DFT results

rev-vdW-DF2 gives the band of the C-H stretch of CH3 bonded to N (mixed with the antisymmetric C-H stretch of CH3 bonded to N; the higher in wavenumber of 2 such; one mode per cell) at the reacting site after the step HfCp(NMe2)3 → Hf(C5H5)(NMe2)2* + NMe2* on pristine Si(100) in the p(2×2) asymmetric-dimer structure (1.2 nm² cell) (remark: the product may have lower forms) a harmonic wavenumber of 2898 cm-1.
r2SCAN+rVV10 gives the band of the Si-O stretch of OH bonded to Ga and Si (one mode per cell) at the reacting site after the step O-SiH2(NHtBu)* + H2O → O-SiH2(OH)* + tBuNH2 (earlier: SiH2(NHtBu)2 binds at O-H and loses NHtBu as tBuNH2) on a-InGaZnO<sub>4</sub> with 6.9 surface OH sites per nm² (1.2 nm² cell) (remark: such values missed their lab check in r2SCAN+rVV10; one small patch, and a learned potential made the glass; the product may have lower forms) a harmonic wavenumber of 822 cm-1 and a harmonic wavenumber with D in place of H of 824 cm-1.
rev-vdW-DF2 gives the band of the antisymmetric Al-O stretch of O bonded to three Al and Mo (mixed with the Al-F stretch of F bonded to Al and Mo; the lower in wavenumber of 2 such; one mode per cell) at the reacting site after the step MoF6 → MoF5* + F* on clean alpha-Al<sub>2</sub>O<sub>3</sub> (0001) (1.4 nm² cell) (remark: such values missed their lab check in r2SCAN+rVV10; the product may have lower forms; less sure, as it couples to atoms that were held) a harmonic wavenumber of 715 cm-1.
r2SCAN+rVV10 predicts that a gain peak (mostly the C-H stretch of CH3 bonded to N) in the infrared difference spectrum (after less before, reacting groups only, field normal to the surface, 20 cm-1 line width) of the step Hf(NMe2)4 → Hf(NMe2)3* + NMe2* on bare AlN(10-10) (0.9 nm² cell) (remark: the product may have lower forms) has a harmonic wavenumber of 2538 cm-1.
r2SCAN+rVV10 gives the band of the O-H stretch of hydrogen-bonded OH bonded to Si (one mode per cell) at the reacting site before the step Al-O-H* + Hf(NMe2)4 → Al-O-Hf(NMe2)3* + HNMe2 (earlier: AlMe3 monomer binds at O-H and loses Me as CH4, then H2O replaces the grafted group's Me with OH, releasing CH4 (twice)) on α-cristobalite SiO<sub>2</sub>(101) surface with 4.9 single silanol groups per nm² (1.6 nm² cell) (remark: such values missed their lab check in r2SCAN+rVV10) a harmonic wavenumber of 3226 cm-1 and a harmonic wavenumber with D in place of H of 2358 cm-1.
rev-vdW-DF2 predicts that the band of the Mo-O stretch of O bonded to C and Mo (one mode per cell) at the reacting site after the step W(CO)6 → W(CO)5* + CO* on clean Mo(110) surface (1.1 nm² cell) (remark: such values missed their lab check in r2SCAN+rVV10; the product may have lower forms) has a harmonic wavenumber of 350 cm-1.
RPBE at r2SCAN's lattice gives Si on Hf's site next to Si on Hf's site in HfO2 (space group Pca21) (charge -2, C1 symmetry, local vibrational mode: the 2nd highest of 7) (remark: its lab check passed, but had no case like this) a harmonic wavenumber of 904 cm-1.
DFT-r2SCAN predicts that O on As's site next to interstitial H in zinc-blende GaAs (space group F-43m) (charge +2, Cs symmetry, local vibrational mode: the 3rd highest of 5, a bend or wag of H across its bond to O) has a harmonic wavenumber of 532 cm-1, a harmonic wavenumber (64-site cell, one k-point) of 535 cm-1, a harmonic wavenumber (D in place of the defect's H) of 412 cm-1 and a harmonic wavenumber (¹⁸O in place of ¹⁶O at the defect's O) of 527 cm-1.
rev-vdW-DF2 predicts that the band of the symmetric C-H stretch of CH3 bonded to C (the higher in wavenumber of 2 such; one mode per cell) at the reacting site before the step ZnEt* → Zn* + Et* (earlier: ZnEt2 dissociates at its bond to Et) on clean Ir(111) surface (1.0 nm² cell) (remark: such values missed their lab check in r2SCAN+rVV10) has a harmonic wavenumber of 2906 cm-1.
rev-vdW-DF2 predicts that the band of the antisymmetric deformation of CH3 bonded to three Ru (4 modes per cell) at the reacting site before the step AlMe2* → AlMe* + Me* (earlier: AlMe3 monomer dissociates at its bond to Me) on bare Ru(0001) (1.0 nm² cell) (remark: such values missed their lab check in r2SCAN+rVV10; one Me had left the Al atom beforehand, which the equation doesn't show; other bonds also changed, which the equation doesn't show) has a harmonic wavenumber (intensity-weighted mean) of 1275 cm-1.
RPBE at r2SCAN's lattice predicts that B<sub>Mg</sub>-B<sub>Mg</sub> in rock-salt MgO (charge -1, C2v symmetry, local vibrational mode: the 3rd highest of 5, shared by the defect's B and B) (remark: its lab check passed, but had no case like this) has a harmonic wavenumber of 918 cm-1.
DFT-r2SCAN gives C on Si's site next to vanadium (V, which isn't a vacancy) on Si's site in 4H-SiC (space group P63mc) (4H polytype, charge +1, Cs symmetry, local vibrational mode: the 4th highest of 6 found about its light atoms, mostly of atoms other than the defect's C, in a phonon gap) (remark: its lab check passed, but had no case like this; the defect has a further local mode, which wasn't calculated) a harmonic wavenumber of 690 cm-1 and a harmonic wavenumber (¹³C in place of ¹²C at a C 1.67 Å from the defect's C) of 680 cm-1.